* quartz (silicon dioxide) [P3_221, #154], missing oxygen atom, defect charge -1, electron spin 1/2, point symmetry ~C1: r2SCAN on HSE06 geometries (remark: a lower, rearranged state exists) total spin-up minus spin-down population of the O atoms 0.32 electrons, total spin-up minus spin-down population of the Si atoms 0.68 electrons